DFT results

* adsorbate-free W(110), reaction Et* + H* → C2H6 (ligand's removal by adsorbed hydrogen; following C2H6 → Et* + H*), 1.13 nm² cell: RPBE//r2SCAN+rVV10 (remark: not checked against measurements) net reaction energy to the desorbed, separated products 0.08 eV, ΔE_r to the adsorbed product state, prior to desorption 0.34 eV, desorption energy of the gaseous product -0.25 eV